Zr2Ni3Sn2 in R3m, (11-20) surface, 10.9 Å film | PBEsol | surface energy 1.79 J/m2
MoPd3 in R-3m, (11-20) surface, 8.2 Å film | PBEsol | surface energy 2.19 J/m2
HgBiAs(11$\bar{2}$0) surface in P3m1, 10.2 Å thick film | LDA (remark: doubtful: it includes the strain energy of another functional's geometry) | surface energy 0.44 J/m2
MgZn$_3$Se$_3$Te(11$\bar{2}$0) surface in P3m1, 8.2 Å thick film | HISS (remark: doubtful: it includes the strain energy of another functional's geometry) | surface energy 0.33 J/m2
ScMn$_2$Ga$_4$(1 0 1) surface in I4/mmm, 11.9 Å thick film | SOGGA (remark: doubtful: it includes the strain energy of another functional's geometry) | surface energy 1.69 J/m2
magnesium bismuthide (Mg$_3$Bi$_2$) in R$\bar{3}$c, (0001) facet, 17.2 Å thick film | r²SCAN | surface energy 0.43 J/m2
VP4 in C2/c, (001) surface, 5.4 Å film | PBEsol | surface energy 1.10 J/m2
La$_3$Pd$_2$CuIn$_3$(10$\bar{1}$0) surface in P$\bar{6}$2m, 6.6 Å thick film | PBEsol | surface energy 1.19 J/m2
RbSb$_2$(1 1 0) surface in C2/m, 15.9 Å thick film | PBEsol | surface energy 0.48 J/m2
Sr$_2$Pt$_2$InSn$_3$(0 1 0) surface in Cm, 8.9 Å thick film | HSE06 (remark: doubtful: it includes the strain energy of another functional's geometry) | surface energy 0.87 J/m2
Rb$_2$KAs(11$\bar{2}$0) surface in P6$_3$/mmc, 14.6 Å thick film | r²SCAN | surface energy 0.29 J/m2
HfRhPdSn in F-43m, (110) surface, 9.2 Å film | HSE03 (remark: doubtful: it includes the strain energy of another functional's geometry) | surface energy 1.38 J/m2
Ba$_4$CaAg(1 1 0) surface in P4/mmm, 11.6 Å thick film | PET-OMAD-S (machine-learned potential) | surface energy 0.28 J/m2
BaBi$_3$(1 1 1) surface in Pm$\bar{3}$m, 8.8 Å thick film | PET-OMat-S (machine-learned potential) | surface energy 0.23 J/m2
La$_4$HfAs$_5$(1 0 0) surface in I4, 4.7 Å thick film | optB88-vdW (remark: doubtful: it includes the strain energy of another functional's geometry) | surface energy 1.22 J/m2
Ca$_3$Ir$_2$Zn$_3$(0 0 1) surface in Cmcm, 22.2 Å thick film | PBEsol | surface energy 0.96 J/m2
MgMnBi$_2$S$_4$Cl$_2$(0 1 0) surface in C2/m, 3.8 Å thick film | r²SCAN (remark: not the ground state) | surface energy 0.29 J/m2
YNiSn(10$\bar{1}$0) surface in P$\bar{6}$2m, 12.5 Å thick film | r²SCAN | surface energy 1.48 J/m2
Sc$_2$RuBi(1 1 0) surface in P4/mmm, 6.9 Å thick film | PBEsol | surface energy 1.30 J/m2
CrPdAs(10$\bar{1}$0) surface in P$\bar{6}$2m, 16.8 Å thick film | PBEsol | surface energy 1.27 J/m2
CaLa$_2$Ni$_2$(1 0 0) surface in Cmmm, 8.3 Å thick film | MACE-MPA-0 (machine-learned potential) (remark: doubtful: the cells may differ in a second way, such as a distortion that only some of them made, so their differences needn't come from the stated change) | surface energy 0.61 J/m2
Nb$_8$Ru(1 0 1) surface in I4/mmm, 9.2 Å thick film | PET-OMat-S (machine-learned potential) | surface energy 2.37 J/m2
Co$_4$PdNi(11$\bar{2}$0) surface in P$\bar{6}$m2, 5.1 Å thick film | EAM (force field) | surface energy 2.03 J/m2
In3Ga2P5 in C2, (100) surface, 13.5 Å film | r²SCAN | surface energy 1.22 J/m2
PdAsS in P213, (001) surface, 11.8 Å film | WC (remark: doubtful: it includes the strain energy of another functional's geometry) | surface energy 0.63 J/m2
MgAg$_8$In$_2$(0 0 1) surface in C2/m, 12.6 Å thick film | r²SCAN | surface energy 0.89 J/m2
Ti$_3$W$_3$Al$_2$(10$\bar{1}$0) surface in R32, 8.2 Å thick film | r2SCAN+SOC (remark: doubtful: it includes the strain energy of another functional's geometry) | surface energy 2.38 J/m2
rubidium pentafluoroantimonate (Rb$_2$SbF$_5$) in Cmcm, (0 0 1) facet, 10.2 Å thick film | SevenNet-l3i5 (machine-learned potential) | surface energy 0.26 J/m2
FeCo$_6$Pd(11$\bar{2}$0) surface in P3m1, 6.3 Å thick film | PBEsol | surface energy 2.53 J/m2
Ti2TaW2Mo4 in C2/m, (001) surface, 20.1 Å film | PBEsol | surface energy 2.79 J/m2
RhSb2 in P21/c, (001) surface, 6.0 Å film | PBEsol | surface energy 0.75 J/m2
YPt2Cu in I4/mmm, (100) surface, 4.1 Å film | r²SCAN | surface energy 1.55 J/m2